DFT results

| Compound | Symmetry | Method | Remark | net magnetization [Bohr magnetons per atom] |
|---|---|---|---|---|
| NaLiO | P213 | vdW-DF3-opt2 | - | 0.00 |
| SrBeO2 | R-3c | DFT (r2SCAN) | - | 0.00 |
| LuSiB3O8 | P21/c | DFT (r2SCAN) | - | 0.00 |
| Y2CI2 | R-3m | rev-vdW-DF2 | - | 0.00 |
| Li2CoO3 | Cmc21 | r2SCAN+U | - | 0.00 |
| CaBiO2Cl | P21/m | DFT (r2SCAN) | - | 0.00 |
| Ni3HgInS2 | R-3m | DFT (r2SCAN) | - | 0.00 |
| TiTcSi4 | Cmmm | DFT (r2SCAN) | - | 0.00 |
| La2NiAuSn2 | P3m1 | DFT (r2SCAN) | - | 0.00 |
| Hf(CN2)2 | Pnnm | r2SCAN+rVV10 | - | 0.00 |
| BaAgH3 | Pm-3m | DFT (r2SCAN) | - | 0.00 |
| Li3Sn2Cl7 | Cm | DFT (PBEsol) | - | 0.00 |
| NaB3O5 | I-42d | DFT (r2SCAN) | - | 0.00 |
| SnCl3F | P63/m | rev-vdW-DF2 | - | 0.00 |
| Pt4Al5Si3 | P-43m | DFT (PBEsol) | - | 0.00 |
| HfCrB4 | Cmmm | DFT (PBE) | - | 0.00 |
| YSn4Sb5 | R-3m | DFT (r2SCAN) | - | 0.00 |
| PtN4Cl4 | I4/m | r2SCAN+D4 | - | 0.00 |
| Ti2SnB | P63/mmc | DFT (r2SCAN) | - | 0.00 |
| Cs2As4O7 | Pmma | r2SCAN+rVV10 | - | 0.00 |
| K2MgSnI6 | R3 | r2SCAN+rVV10 | - | 0.00 |
| LiYAl2 | F-43m | DFT (r2SCAN) | - | 0.00 |
| In2AsSeBr | Pmn21 | hybrid DFT (HSE06) | - | 0.00 |
| K2AgPBr6 | Fm-3m | r2SCAN+rVV10 | - | 0.00 |
| Sb(NH2)S | Immm | optB86b-vdW | - | 0.00 |
| NaPaKr2Cl6 | P-3m1 | r2SCAN+rVV10 | - | 0.00 |
| fergusonite LuNbO4 | - | r2SCAN+rVV10 | - | 0.00 |
| Li7NiMo2O10 | P-1 | DFT (r2SCAN) | the magnetic order is undecided | 0.05 |
| D022 ZrAl3 | I4/mmm | DFT (r2SCAN) | - | 0.00 |
| InThTe | P4/nmm | DFT (r2SCAN) | - | 0.00 |
| ThTe3 | Cmcm | rev-vdW-DF2 | - | 0.00 |
| In2S3 | Ia-3 | r2SCAN+rVV10 | - | 0.00 |